amorphous 3:1:2 indium-gallium-zinc oxide, In atom (bonded to 6 O at 2.13 to 2.28 Å), defect-free, quenched sample 1 | LAK on r²SCAN geometries (remark: such values missed their lab check, which had only other elements; a learned potential made the glass) | ¹¹⁵In C_Q 153 MHz
Be–F pair (neutral atoms, isolated), lowest electronic state found, head-on collision, by centre-of-mass energy | scalar-relativistic LDA (remark: not checked against measurements) | distance of closest approach r_0 at E = 1000 eV 0.1891 angstrom | distance of closest approach r_0 at E = 3000 eV 0.0983 angstrom
dissociation step *Ni(CO)4 → *Ni(CO)3 + *CO on the (111) facet of NiSi terminated by both Ni and Si | harmonic transition-state theory on r²SCAN+rVV10//rev-vdW-DF2 (remark: the same calculation in rev-vdW-DF2 missed its lab check on barriers) | lg(k_fwd/s⁻¹) at 200 °C 10.8 | lg(k_fwd/s⁻¹) at 300 °C 11.2 | lg(k_fwd/s⁻¹) at 400 °C 11.5 | log10 of the site-normalized backward rate constant in s⁻¹ at unit coverages, 300 °C 4.8 | reactive sticking coefficient at 300 °C (log10) 0.0
a free-standing (010) film of 6 cation layers cut from monoclinic (P21/c) ZrO2, at -3% biaxial strain, bare | HSE06 on r²SCAN+rVV10 geometries (remark: not checked against measurements; the k-mesh can miss a band edge) | bulk-referenced electron affinity (average of the two surfaces) 3.68 eV
wz-GaN with a cation-site Sc concentration of 8.33%, (0001) film at 0% biaxial strain, one quasi-random Ga44Sc4N48 cell | DFT (PBEsol) (remark: not checked against measurements) | longitudinal bulk acoustic wave velocity along the c axis, open circuit 7.66 km s⁻¹
Pca2₁ HfO2 with La on 3.12% and Ta on 3.12% of the cation sites, stress-free, one quasi-random Hf30LaTaO64 cell, uniform polarization reversal with the polar and spacer layers swapping roles | r²SCAN+rVV10 (remark: this method missed its lab check; another path to the same state is lower; real films switch at far lower fields) | E_c (intrinsic, max. path slope, forward) 14.4 MV/cm | intrinsic E_c from the steepest slope of the path (backward) 15.5 MV/cm
amorphous In-Ga-Zn oxide (In:Ga:Zn = 2:1:2), In atom (neighbours O at 2.18, 2.28, 2.34, 2.39, 2.40 and 2.46 Å; H at 1.90 Å; nearest metal Ga at 3.04 Å; 1.9 Å from the defect) at interstitial H (charge -1; as H on metal; nearest metals In at 1.9 Å, In at 2.0 Å, Zn at 3.1 Å, Zn at 3.2 Å and In at 3.3 Å) | HSE06 ΔSCF on r²SCAN geometries (remark: not checked against measurements; a learned potential made the glass; the structure isn't a minimum in HSE06; usually not the lowest form at this charge; without the cell's charged background, about 0.2 eV higher per unit of positive charge) | In 3d BE shift vs. mean In BE of the defect-free film 0.16 eV
amorphous indium gallium zinc oxide (In:Ga:Zn = 3:2:1 in atomic ratio) with interstitial oxygen, at a site where it rests at charge 0 as a peroxide ion, with O bonded to Ga at 1.94 Å, Ga at 2.00 Å, and O bonded to Zn at 1.97 Å, Zn at 2.35 Å | DD-PBE0 (remark: a learned potential made the glass; not checked against measurements, and a related check on crystals missed; one site in one model) | (0/2-) transition level below the conduction band 1.23 eV | (0/2-) transition level above the valence band 2.17 eV